DFT results

| Formula | System | Theory | Remark | Result |
|---|---|---|---|---|
| Cu substituting for Ti in amorphous Ti₄₇N₃₃O₂₀ | mean over sites | PBEsol on r²SCAN geometries | not checked against measurements; a learned potential made the glass | substitution energy (against bulk Cu and bulk Ti) 3.61 eV |
| Ru in place of one N atom in the top plane of the TiN(100) surface | Ru relaxes off the site | rev-vdW-DF2 | this method missed its lab check on pure metals | substitution energy (Ru taken from solid Ru, N returned to gaseous NH3 minus 3/2 H2) 3.47 eV; segregation energy (from the like site 4.3 Å deep, negative if this site is favored) -4.13 eV |
| substitutional C at a site 2.1 Å below the Ru(0001) surface | C relaxes off the site | RPBE on rescaled rev-vdW-DF2 geometries | the same calculation in rev-vdW-DF2 missed its lab check on pure metals | substitution energy (C taken from gaseous CH4 minus 2 H2, Ru returned to solid Ru) 4.22 eV; segregation energy (from the like site 4.2 Å deep, negative if this site is favored) -0.42 eV |
| substitutional Pt at a site 0.7 Å below the Mo(111) surface | - | BEEF-vdW on rescaled rev-vdW-DF2 geometries | the same calculation in rev-vdW-DF2 missed its lab check on pure metals | substitution energy (Pt taken from solid Pt, Mo returned to solid Mo) -0.53 eV; segregation energy (from the like site 5.2 Å deep, negative if this site is favored) -1.09 eV |
| Nb substituting for W in amorphous WN | mean over sites | PBEsol on r²SCAN geometries | not checked against measurements; a learned potential made the glass | substitution energy (against bulk Nb and bulk W) -1.50 eV |
| Al in place of one Mo atom 4.6 Å below the Si-terminated hexagonal MoSi2(10-11) surface | - | BEEF-vdW on rescaled rev-vdW-DF2 geometries | the same calculation in rev-vdW-DF2 missed its lab check on pure metals | substitution energy (Al taken from solid Al, Mo returned to solid Mo) 2.95 eV |
| IrSi(011) slab with one Ta atom substituted at the Ir site 3.5 Å below its Si-terminated surface | axes b < a < c | r²SCAN+rVV10 on rescaled rev-vdW-DF2 geometries | the same calculation in rev-vdW-DF2 missed its lab check on pure metals | substitution energy (Ta taken from solid Ta, Ir returned to solid Ir) 0.78 eV |
| Ta in place of one Ti atom 4.2 Å below the Al-terminated γ-TiAl(110) surface | indices of the four-atom cell | RPBE on rescaled rev-vdW-DF2 geometries | the same calculation in rev-vdW-DF2 missed its lab check on pure metals | substitution energy (Ta taken from solid Ta, Ti returned to solid Ti) 0.28 eV |
| NbSi₂(101̄2) slab with one Mg atom substituted at the Nb site 3.3 Å below its Si-terminated surface | - | r²SCAN+rVV10 on rescaled rev-vdW-DF2 geometries | the same calculation in rev-vdW-DF2 missed its lab check on pure metals | substitution energy (Mg taken from solid Mg, Nb returned to solid Nb) 2.75 eV; segregation energy (from the like site 4.1 Å deep, negative if this site is favored) -0.36 eV |
| substitutional carbon impurity on a host site 4.5 Å below the stepped (211) face of rhodium | C relaxes off the site | r²SCAN+rVV10 on rescaled rev-vdW-DF2 geometries | the same calculation in rev-vdW-DF2 missed its lab check on pure metals; the slab may have a lower magnetic state | substitution energy (C taken from gaseous CH4 minus 2 H2, Rh returned to solid Rh) 3.68 eV |
| Mo in place of one Ir atom in the top plane of the Ir(111) surface | - | RPBE on rescaled rev-vdW-DF2 geometries | the same calculation in rev-vdW-DF2 missed its lab check on pure metals | substitution energy (Mo taken from solid Mo, Ir returned to solid Ir) -0.77 eV; segregation energy (from the like site 4.4 Å deep, negative if this site is favored) 0.46 eV |
| Mg substituting for one Al atom in the top layer of Al/Ni-terminated NiAl(110) | - | BEEF-vdW on rescaled rev-vdW-DF2 geometries | the same calculation in rev-vdW-DF2 missed its lab check on pure metals | substitution energy (Mg taken from solid Mg, Al returned to solid Al) 0.34 eV; segregation energy (from the like site 4.2 Å deep, negative if this site is favored) -0.53 eV |
| O in place of one Si atom 5.1 Å below the Si-terminated C49-TiSi2(021) surface | axes a < c < b, O relaxes off the site | r²SCAN+rVV10 on rescaled rev-vdW-DF2 geometries | the same calculation in rev-vdW-DF2 missed its lab check on pure metals; the real surface would probably be partly covered by its own adatoms | substitution energy (O taken from gaseous H2O minus H2, Si returned to solid Si) 2.05 eV |
| Na substituting for Ru in amorphous Ru₅₀Ta₅₀ | mean over sites | DFT (r2SCAN) | not checked against measurements; a learned potential made the glass; only 2 sites gave a value | substitution energy (against bulk Na and bulk Ru) 3.22 eV |
| one hafnium atom incorporated on the aluminum sublattice of IrAl at 2.2 Å below the Al/Ir-terminated (110) face | - | r²SCAN+rVV10 on rescaled rev-vdW-DF2 geometries | the same calculation in rev-vdW-DF2 missed its lab check on pure metals | substitution energy (Hf taken from solid Hf, Al returned to solid Al) -0.01 eV; segregation energy (from the like site 4.4 Å deep, negative if this site is favored) -0.38 eV |
| Si_Ta antisite 1.2 Å below the Si-terminated TaSi₂(101̄2) surface | Si relaxes off the site | RPBE on rescaled rev-vdW-DF2 geometries | the same calculation in rev-vdW-DF2 missed its lab check on pure metals | substitution energy (Si taken from solid Si, Ta returned to solid Ta) 2.32 eV; segregation energy (from the like site 4.2 Å deep, negative if this site is favored) -1.58 eV |